Simulation summary

PBEsol on HSE06 geometries run on monoclinic HfO2 in P21/c, Se on O's site, charge +3, spin 1/2, on the O site with 3 Hf at a mean 2.08 Å, about C1 symmetry, nucleus: Hf with 6 O at 2.00 to 2.30 Å and 1 Se at 2.55 Å, 2.55 Å from the atom with the most spin (remark: this charge is never the stable one; the isotropic part lacks core polarization) finished: A_iso(¹⁷⁷Hf) = -5.54 MHz, ¹⁷⁷Hf anisotropic hyperfine parameter b (A∥ = a + 2b) = 0.68 MHz